First-principles data

* cubic Ta₃Pd (space group Pm3̄n, cubic): hybrid DFT (HSE06) lowest optical phonon at the zone centre (negative if imaginary) 69.84 cm⁻¹
* hexagonal NbCd₂ (space group P6/mmm, hexagonal): HISS+SOC volume 19.3 Å³ per atom
* rhombohedral ZnScSe₂ (space group R3̄m, rhombohedral): DFT (r2SCAN) formation energy -1.17 eV per atom
* cubic BaLa₂Se₄ (space group Fd3̄m, cubic): DFT (PBEsol) bulk modulus 42 GPa